Within r2SCAN, InNbTi (P6₃/mmc) is found to have a 5p-projected electron count per In site in the occupied bands of 2.5 and a normalized first moment of the occupied In 5p projected density of states about EF of -2.46 eV.

Within r2SCAN, AuFeSb₄ (P2₁/c) is found to have a 3d-projected electron count per Fe site in the occupied bands of 6.8, a normalized first moment of the occupied Fe 3d projected density of states about EF of -2.28 eV, a 5d-projected electron count per Au site in the occupied bands of 9.5, a normalized first moment of the occupied Au 5d projected density of states about EF of -5.31 eV, a 5s-projected electron count per Sb site in the occupied bands of 1.8 and a normalized first moment of the occupied Sb 5s projected density of states about EF of -9.29 eV.

Hf₂K₂S₅ (C2/c) was studied in r2SCAN+rVV10, where its 3p-projected electron count per K site in the occupied bands equals 6.0, its DOS-weighted average of E − E_VBM over occupied K 3p states equals -12.65 eV, its 5d-projected electron count per Hf site in the occupied bands equals 2.6, its 3p-projected electron count per S site in the occupied bands equals 4.8 and its DOS-weighted average of E − E_VBM over occupied S 3p states equals -1.72 eV.

Within r2SCAN+rVV10, UTl₅Te₄ (C2/m) is found to have a 5s-projected electron count per Te site in the occupied bands of 1.7, a normalized first moment of the occupied Te 5s projected density of states about EF of -11.21 eV, a 5p-projected electron count per Te site in the occupied bands of 4.3 and a normalized first moment of the occupied Te 5p projected density of states about EF of -2.56 eV.